Computed values

- lone Au atom adsorbed on Ta(110) with both in-plane lattice constants expanded by 3%: DFT-PBEsol (remark: the same calculation in r2SCAN+rVV10 missed its lab check on metal adatoms) adsorption energy relative to the free atom (negative = bound) -4.612 eV
- reaction HCOOH* → HCO* + OH* on Rh(211) precovered with 1.7 (MeCp) per nm², supercell area of 1.78 nm²: harmonic transition-state theory on r2SCAN+rVV10//rev-vdW-DF2 (remark: the same calculation in rev-vdW-DF2 missed its lab check on clean surfaces' barriers; the layer has a lower arrangement that the search missed; the slab's lower magnetic state isn't used) log10 k_fwd (s⁻¹) at 200 °C 7.6, log10 k_fwd (s⁻¹) at 300 °C 8.6, log10 k_fwd (s⁻¹) at 400 °C 9.3